Crystal; Space group; System; Functional; Remark; Result; experiment
HfTi2SnC4; P3m1; -; DFT-PBEsol; doubtful; "ε_∞ (isotropic average) 18.36; static refractive index n(0) averaged over directions 4.285"; -
zirconium tin oxide (Zr6Sn2O); Fm-3m; on the lattice of Ti6Sn2O; SG4; -; near-Fermi-level density of states (DOS, window half-width ≈ 0.2 eV) 0.994 states/eV per atom; -
copper chromium sulfide (Cu2CrS4); I-42m; -; r2SCAN+rVV10; -; "lattice parameter a 5.217 Å; lattice parameter c 9.947 Å; crystallographic density D_x 3.771 g/cm³; average nearest-neighbor distance 2.161 Å; mean Cu–neighbor distance (4 nearest neighbors) 2.250 Å"; -
LuInSe2; R3m; +1% biaxial strain in the (0001) plane; hybrid DFT (HSE06); -; computed bandgap energy 1.1 eV; -
Mn2Co3Al intermetallic; Cmmm; +2.25% biaxial strain in the (100) plane; hybrid DFT (HSE06); -; "near-Fermi-level density of states (DOS, window half-width ≈ 0.2 eV) 0.404 states/eV per atom; spin polarization P close to the Fermi level -30.40 %; maximum site-projected spin moment 3.946 μB; total energy per atom referenced to zero strain 7.634 meV per atom; average in-plane stress (tensile positive) 3.679 GPa"; -
Mo4AlSnC2; P-6m2; -; hybrid DFT (HSE06); -; computed bandgap energy 0.0 eV; -
Ru3RhAl4 intermetallic; Cmmm; -; HISS; -; computed bandgap energy 0.0 eV; -
Nb2Pt intermetallic; I4/mcm; -0.8% biaxial strain in the (001) plane; DFT (r2SCAN); -; lowest Γ-point phonon frequency excluding acoustic modes (imaginary reported as negative) 90.84 cm⁻¹; -
HfGaAl intermetallic; Imma; -; SG4; -; E_f -0.5 eV atom⁻¹; -
Nb5Fe intermetallic; P4/mmm; -; DFT-PBEsol; -; "near-Fermi-level density of states (DOS, window half-width ≈ 0.4 eV) 0.989 states/eV per atom; spin polarization P close to the Fermi level 6.57 %; maximum site-projected spin moment 0.992 μB"; -
Mn2GaBi3 intermetallic; P-4m2; -; DFT (r2SCAN); -; net spin moment 1.2 Bohr magnetons per atom; -
copper aluminum sulfide (CuAlS2); P63/mmc; -; DSH; -; computed bandgap energy 3.0 eV; CuAlS2 (I-42d): band gap = 3.45 eV
Cs2KYNb2O8; P3m1; -; DFT-PBEsol; -; average electron effective mass 0.93 m₀; -
Lu2Hf2O5Se2; I4/mmm; -; DFT (r2SCAN); -; static relative permittivity 17; -
La2AgIn3 intermetallic; P3m1; at 4.5 GPa; HISS; -; near-Fermi-level density of states (DOS, window half-width ≈ 0.2 eV) 0.124 states/eV per atom; -
MnAlSn intermetallic; Pnma; -; hybrid DFT (HSE06); -; volume 15 Å^3/atom; -